Simulation summary

Formula	Case	Theory	Remark	Mean energy change of the reaction on going from zero to this coverage [eV]
ZrN(100) slab, initially bare, with Cl surface coverage of 4.8 atoms per square nanometre	reaction HCl(g) → Cl(surface) + 1/2 H2(g), lateral cell area of 0.84 nm²	rev-vdW-DF2//r2SCAN+rVV10	not checked against measurements	-2.07